HfN4TaV2 (space group Pmm2, #25), lattice fixed to that of TaNbV2N4 by DFT (PBEsol) => calculated band gap 0.00 eV